Calculated properties

aluminum nitride (AlN), interstitial H paired with Li substituting for Al (H_i–Li_Al), charge +1, spin 1, about Cs symmetry, nucleus: N with 3 Al at 1.85 to 1.86 Å and 1 Li at 1.90 Å, 3.37 Å from the atom with the most spin
functional: r2SCAN on HSE06 geometries
remark: the ground state is unsure; in a test radical the isotropic part was over 25% off the all-electron value
¹⁴N Fermi contact hyperfine constant: 3.30 MHz
nitrogen-14 anisotropic hyperfine parameter (A∥ − a)/2: 1.82 MHz

h-BN [P63/mmc], N on B's site next to a vacancy of B, at the measured lattice, charge +1, spin 1, about C2v symmetry, nucleus: N with 3 B at 1.42 to 1.44 Å, 2.91 Å from the atom with the most spin, mean of 2 alike
functional: hybrid DFT (HSE06)
¹⁴N Fermi contact hyperfine constant: 0.44 MHz
nitrogen-14 anisotropic hyperfine parameter (A∥ − a)/2: 0.69 MHz
¹⁴N nuclear quadrupole coupling constant: -0.13 MHz
EFG asymmetry parameter η: 0.82
local spin population from Voronoi analysis: 0.025 electrons
s-orbital spin population in the atom's PAW sphere: 0.001 electrons

gallium(III) nitride (GaN), Mg substituting for Ga paired with Cd substituting for Ga (MgGa–CdGa), charge 0, spin 1, about Cs symmetry, nucleus: N with 3 Ga at 1.95 to 1.96 Å and 1 Cd at 2.21 Å, 3.61 Å from the atom with the most spin
functional: PBEsol on HSE06 geometries
¹⁴N Fermi contact hyperfine constant: 3.10 MHz
nitrogen-14 anisotropic hyperfine parameter (A∥ − a)/2: 4.63 MHz
¹⁴N nuclear quadrupole coupling constant: 0.77 MHz
local spin population from Voronoi analysis: 0.230 electrons

β-Si3N4 [P63/m], Rh on Si's site, charge -2, spin 3/2, about Cs symmetry, nucleus: N with 2 Si at 1.64 to 1.65 Å and 1 Rh at 2.00 Å, 2.0 Å from the atom with the most spin
functional: DD-PBE0 on HSE06 geometries
¹⁴N Fermi contact hyperfine constant: 7.32 MHz
nitrogen-14 anisotropic hyperfine parameter (A∥ − a)/2: -1.34 MHz
¹⁴N nuclear quadrupole coupling constant: -1.26 MHz
local spin population from Voronoi analysis: 0.182 electrons